First-principles data

Q: What does RPBE//rev-vdW-DF2 give for the reaction Ru(dmbd)* → Ru(CH3C(CH2)C(CH2)CH2)* + H* on Ru/Si-terminated CsCl-type RuSi(110) (dmbd: 2,3-dimethylbutadiene) (remark: this method puts whole depositions too far uphill)?
A: The reaction energy for separately adsorbed reactants and products is 0.77 eV.